DFT results

Calculations on rhombohedral Bi2Te3 in R-3m with perturbation theory (r2SCAN) yield an optical dielectric constant (AMSET input) of 24.0.
With r2SCANh, we obtain for In2MoO6 in P321 a static ε_r of 28.7.
Calculations on ordered Mg0.5Hg0.25Cd0.25Se in I-42m with r2SCAN+rVV10 yield a G-modulus of 15 GPa and a Young modulus of 41 GPa.
With r2SCAN, we obtain for Pb2MgTeO6 in Fm-3m a G-modulus of 72 GPa and a Young modulus of 183 GPa.
With r2SCAN, we obtain for chalcopyrite TlCuS2 in I-42d a bulk modulus B_0 of 64 GPa.
With r2SCAN, we obtain for SrPdCuAl5 in P4mm a density ρ of 4.28 g/cm³, an energy relative to competing phases of 68 meV atom⁻¹, an atomisation energy per atom of 3.89 eV/atom and a density of states at the Fermi level of 0.38 per eV per atom.
Calculations on SrCdSnSe4 in Ama2 with r2SCAN+rVV10 yield a bulk modulus B_0 of 34 GPa.
With r2SCAN+rVV10, we obtain for defect chalcopyrite zinc gallium telluride a maximum directional lattice thermal conductivity at 300 K from the Boltzmann transport equation with r2SCAN of 5.97 W m-1 K-1.
Calculations on DyNi4Si in Cmmm with r2SCAN yield a G-modulus of 79 GPa and a Young modulus of 206 GPa.
Calculations on Sr2IrGa in R3m with rev-vdW-DF2 yield a formation enthalpy of -0.45 eV/atom.
With r2SCAN's bands with HSE06's correction to the gap (with spin-orbit coupling), we obtain for Na3TeF in Pm-3m (temperature: 900, carriers: holes, doping: 19) a computed E_g (with SOC) of 3.26 eV.
With r2SCAN+rVV10, we obtain for ordered CdSe0.8S0.2 in I-4 a cell volume per atom of 27.7 Å³ per atom.
Calculations on Zr3O in R-3c with PBEsol yield a net magnetization of 0.00 μB/atom.
Calculations on the (11-2) CaLaMgTaO6 surface in P21 with r2SCAN yield a surface energy σ of 1.44 J/m2.
With r2SCAN, we obtain for TmCuTe2 in R-3m (remark: 4f levels left out) a computed min. direct gap of 2.10 eV.
Calculations on InSiS3 in P-31m (gap: HSE06, wavelength: 589, thickness: 500) with r2SCAN with independent particles and HSE06's gap yield a variation of the optical absorption onset with polarisation of 0.00 eV, an absorption coefficient at 589 nm of 0.00 per μm, a photovoltaic efficiency limit for an absorber thickness of 500 nm of 3.8 %, an IPA optical dielectric constant of 5.46 and an Abbe number (ν_d) of 11.4.